Relaxed structures from a DFT study of these cases:
- a Si vacancy with added H near the interface of Si4O5N2 on Si(001)
- a Si vacancy near the interface of Si4O5N2 on Si(001)

They can include metastable forms and reference structures, such as a clean host or a free molecule. Learned potentials proposed many of the starting structures, and made any amorphous part.

A periodic cell (H7N22O54Si153, charge +3), relaxed in HSE06:
236
Lattice="11.5491 0 0 0 11.5491 0 -0.5436 -0.5228 28.8671" pbc="T T T"
O 10.923 7.269 0.112
O 3.314 11.323 0.365
O 0.412 11.356 0.352
Si 9.312 3.821 0.539
Si 10.318 11.412 0.523
O 5.167 6.04 0.626
Si 4.957 11.255 0.63
Si 2.199 3.579 0.68
Si 4.595 7.55 0.684
Si 5.171 3.294 0.827
Si 9.495 7.44 0.965
Si 2.296 7.599 1.055
Si 1.862 11.363 1.155
Si 9.585 1.792 1.831
O 5.573 8.088 1.872
Si 9.579 9.565 1.974
Si 5.498 1.47 2.147
Si 5.487 5.239 2.054
Si 1.828 5.537 2.072
Si 9.416 5.511 2.204
Si 1.866 1.844 2.273
Si 5.558 9.675 2.312
Si 1.845 9.432 2.426
Si 7.604 1.733 3.275
Si 11.373 1.873 3.432
Si 7.429 5.603 3.412
Si 11.421 5.569 3.438
Si 7.646 9.663 3.408
Si 3.682 5.571 3.542
Si 11.355 9.471 3.538
Si 3.73 1.734 3.663
Si 3.719 9.591 3.779
Si 7.532 7.613 4.707
Si 7.614 -0.05 4.841
Si 11.389 -0.084 4.812
Si 7.528 3.661 4.752
Si 11.388 7.507 4.827
Si 11.403 3.719 4.883
Si 3.738 7.526 4.902
Si 3.738 3.697 4.954
Si 3.687 -0.081 5.106
Si 9.435 7.552 6.143
Si 9.502 -0.081 6.223
Si 9.441 3.722 6.184
Si 1.765 7.555 6.199
Si 5.684 7.575 6.204
Si 1.693 -0.086 6.285
Si 5.71 -0.09 6.278
Si 1.774 3.706 6.258
Si 5.688 3.694 6.252
Si 9.488 9.49 7.522
Si 1.757 1.813 7.646
Si 9.497 1.822 7.604
Si 1.782 5.654 7.594
Si 5.692 5.654 7.583
Si 9.462 5.657 7.553
Si 1.745 9.492 7.551
Si 5.67 9.494 7.583
Si 5.688 1.808 7.664
Si -0.159 5.673 8.942
Si 3.733 5.67 8.933
Si -0.158 9.508 8.921
Si 3.685 9.52 8.88
Si 7.595 9.499 8.941
Si -0.153 1.821 8.997
Si 3.712 1.801 8.959
Si 7.612 1.816 9.025
Si 7.585 5.672 8.975
Si 7.607 -0.158 10.344
Si -0.137 -0.138 10.322
Si 3.691 -0.144 10.289
Si 3.722 3.734 10.3
Si -0.133 3.754 10.322
Si -0.132 7.617 10.3
Si 3.694 7.629 10.271
Si 7.61 7.598 10.336
Si 7.63 3.772 10.355
Si 5.617 -0.139 11.626
Si 5.657 3.731 11.639
Si 5.618 7.689 11.618
Si 1.79 -0.14 11.693
Si 9.526 -0.149 11.73
Si 1.791 3.734 11.674
Si 9.547 3.777 11.744
Si 1.783 7.605 11.684
Si 9.541 7.635 11.716
Si 5.629 5.735 12.864
Si 1.765 1.802 13.038
Si 5.637 1.77 12.963
Si 9.461 1.802 13.036
Si 1.801 5.662 13.028
Si 9.687 5.741 13.084
Si 1.829 9.502 13.104
Si 5.694 9.558 13.082
Si 9.541 9.5 13.175
Si 7.594 5.828 14.082
Si 3.734 1.835 14.329
Si 3.738 5.715 14.334
Si 7.512 1.743 14.372
Si -0.185 1.774 14.393
Si 3.761 9.534 14.481
Si 7.589 9.674 14.533
Si 0.051 5.673 14.632
Si -0.047 9.462 14.554
Si 7.311 3.878 15.258
Si 7.519 7.609 15.606
Si 3.705 3.772 15.684
Si 3.934 7.558 15.744
Si -0.23 -0.122 15.816
Si 3.771 -0.026 15.75
Si 11.223 3.616 15.849
Si 7.615 0.021 16.063
Si 0.142 7.666 16.136
Si 8.993 3.861 16.758
Si 5.637 4.44 16.816
Si 9.472 7.1 16.764
Si 1.758 0.153 16.937
H 1.806 1.763 16.916
Si 1.749 3.413 16.949
Si 5.785 6.779 16.972
Si 5.559 0.001 17.283
N 9.177 5.468 17.387
Si 9.628 -0.059 17.511
O 0.919 8.037 17.666
O 8.265 2.775 17.802
O 5.3 10.117 18.089
N 5.597 1.341 18.433
O 6.019 3.942 18.356
O 9.423 10.154 18.439
O 2.031 3.623 18.52
O 6.216 6.948 18.532
N 9.824 7.598 18.545
H 10.836 7.763 18.461
O 10.16 1.071 18.584
Si 6.858 2.579 18.63
Si 9.567 5.873 18.965
O 3.182 8.69 19.06
Si 1.566 8.402 19.19
Si 1.782 -0.033 19.288
O 10.98 5.249 19.39
Si 4.285 9.879 19.356
N 3.487 -0.136 19.548
Si 9.272 8.971 19.532
Si 4.492 1.267 19.806
N 1.033 9.988 19.814
N 0.996 1.479 19.894
Si 7.03 6.993 19.936
Si 1.91 3.006 20.039
N 7.701 8.602 20.012
Si 10.82 1.302 20.07
O 7.363 2.26 20.114
N 8.374 5.862 20.122
O 1.154 7.093 20.152
N 3.445 2.473 20.588
O 5.233 9.537 20.626
Si 0.362 5.679 20.662
O 10.314 9.038 20.793
O 7.41 11.164 20.755
O 10.598 -0.024 20.948
O 10.121 2.477 20.925
O 1.308 4.326 20.865
H 6.016 6.773 20.963
Si 6.816 9.678 21.019
Si -0.091 10.174 21.139
Si 6.994 1.121 21.234
N 5.313 1.09 21.342
Si 8.972 5.631 21.746
N 10.731 5.902 21.939
H 2.859 0.477 22.084
Si 3.842 1.562 22.098
O 8.595 4.133 22.206
Si 9.207 2.641 22.288
O 7.971 1.584 22.429
O 8.037 6.725 22.481
O 7.103 9.234 22.548
O 0.676 10.318 22.559
Si 7.139 7.792 23.304
O 5.579 7.343 23.373
O 3.934 2.017 23.648
O 10.105 2.446 23.596
H 1.199 4.705 23.698
Si 10.948 6.185 23.659
O 10.786 7.763 24.013
Si 1.031 10.855 24.102
H 7.033 4.372 24.328
N 0.827 5.459 24.26
O 9.592 5.57 24.337
O 3.21 8.07 24.338
O 2.513 -0.075 24.366
O 0.015 0.5 24.466
Si 4.676 7.482 24.712
Si 3.58 1.02 24.934
Si 10.503 1.621 24.93
N 7.797 7.755 24.877
N 7.084 4.96 25.145
N 0.874 9.467 25.078
Si 8.36 6.093 25.271
Si 10.9 8.744 25.313
O 4.915 0.255 25.423
O 4.576 6.014 25.416
O 9.775 9.886 25.445
Si 2.179 8.476 25.54
O 9.247 0.889 25.634
N 5.357 8.612 25.82
Si 1.326 5.519 25.925
O -0.442 2.694 25.965
Si 7.039 8.831 26.022
N 7.27 10.55 26.037
O 3.038 1.933 26.147
Si 5.728 5.136 26.177
O 1.788 7.043 26.19
Si 8.905 10.99 26.27
O 2.45 4.435 26.352
Si 5.927 -0.086 26.663
O 10.901 7.875 26.665
O 2.933 9.339 26.667
N 5.091 3.666 26.801
N 8.87 6.157 26.885
Si 3.394 3.285 27.006
N -0.021 5.21 26.957
Si 4.436 9.094 27.179
O 6.473 1.293 27.315
Si -0.4 3.571 27.322
O 6.306 6.013 27.424
Si 10.459 6.483 27.377
O 7.457 8.366 27.524
Si 6.059 2.744 27.939
Si 7.641 6.786 27.914
N 5.082 10.535 27.883
O 9.239 10.979 27.861
O 9.82 3.525 28.205
O 0.675 2.853 28.277
O 4.386 7.905 28.254
O 7.39 3.428 28.545
H 1.215 7.301 28.571
N 3.173 3.007 28.73
